formula	space group	functional	remark	alloy formation enthalpy from the Pm-3n parent compounds Nb3Al and Nb3Sn [meV atom⁻¹]
Nb6AlSn	Pm-3, no. 200	DFT-LDA	doubtful: the cell and its end members may not have kept one structure	2.042